DFT results

Task: estimate the r2SCAN result for an oxygen self-interstitial in c-In2O3 (C1 geometry, q = +2).
Answer: mean distance from O to 2 O neighbours (for the defect's O) 1.446 Å and net spin moment 0 μB